crystal & space group & system & functional & work function φ [eV] \\
\hline
NiAuSn$_{2}$ & Pmmn, orthorhombic & (100) surface, film 7.7 angstroms in thickness & HSE & 4.4 \\
Ti3FeIr2 & P4/mmm & (110) surface, 4.1 Å film & r2SCAN+SOC & 4.2 \\